Computed values

MnNiRhGe (#119) by r2SCAN -> electrons per atom (filled shells, Mn 3d) 5.6, band centre from the Fermi level (filled shells, Mn 3d) -2.98 eV, electrons per atom (filled shells, Ni 3d) 8.9, band centre from the Fermi level (filled shells, Ni 3d) -2.26 eV, electrons per atom (filled shells, Rh 4d) 8.5, band centre from the Fermi level (filled shells, Rh 4d) -3.21 eV